DFT results

AlSc₂N₃, (10-10)-oriented film, t_film ≈ 8 Å, surface ∥ parent {211}_cubic | PBE | unit-cell edge length a 3.101 Å | b-axis length 7.539 Å | mean NN distance 2.010 Å | vertical distance between the top and bottom atoms 6.789 Å
NaCu2 (Fd-3m) | r2SCAN | unit-cell edge length a 7.151 Å
WTaN₂ (P-6m2) | PBEsol | unit-cell edge length a 2.886 Å | length of lattice vector c 5.747 Å
Ti₄ZrN₅ (I4/m) | PBEsol | unit-cell edge length a 6.772 Å | length of lattice vector c 4.304 Å | ρ 5.935 g/cc | mean NN distance 2.084 Å | minimum interatomic distance 2.067 Å
GeSi5 (P-1), C substituting for Ge, 1 in 4 | PBE | unit-cell edge length a 3.836 Å | b-axis length 6.643 Å | length of lattice vector c 10.12 Å | mean distance between the dopant and its 4 nearest neighbours 2.067 Å | relative change in volume per atom -5.302 %
InTlP₂ (Cm), Ge substitutional on In, -2% (11-20) biaxial strain ({110} of the parent cubic lattice), 1 out of 9 replaced | PBE | unit-cell edge length a 7.245 Å | b-axis length 4.323 Å | length of lattice vector c 7.243 Å | mean distance between the dopant and its 4 nearest neighbours 2.428 Å | relative change in volume per atom -0.163 %
WNb₃ (Fm-3m), Ta substitutional on W, substitution level 1/8 | PBE | unit-cell edge length a 6.550 Å | mean distance between the dopant and its 8 nearest neighbours 2.869 Å | relative change in volume per atom 0.468 %
ZnCd₂Te₃ (I-4m2) | PBEsol | unit-cell edge length a 4.467 Å | length of lattice vector c 19.09 Å | ρ 5.868 g/cc | mean NN distance 2.720 Å | minimum interatomic distance 2.653 Å
HfGe2TiO8 (Cmmm), Ta substituting for Ge, 1 in 4 | PBE | unit-cell edge length a 6.560 Å | b-axis length 6.641 Å | length of lattice vector c 6.076 Å | mean distance between the dopant and its 6 nearest neighbours 2.002 Å | relative change in volume per atom 3.218 %
rocksalt lanthanum monoselenide | PBE | unit-cell edge length a 6.106 Å [experiment: a = 6.066 Å (NaCl type)]
Al₂GaInSb₄ (Pm), Hg substitutional on Al (site 1 of 2), substitution level 1/8 | PBE | unit-cell edge length a 7.361 Å | b-axis length 4.451 Å | length of lattice vector c 7.769 Å | mean distance between the dopant and its 4 nearest neighbours 2.814 Å | relative change in volume per atom 0.764 %
MnNiP (Pnma) | PBE | unit-cell edge length a 5.869 Å | b-axis length 3.439 Å | length of lattice vector c 6.760 Å | ρ 7.040 g/cc | mean NN distance 2.241 Å | minimum interatomic distance 2.182 Å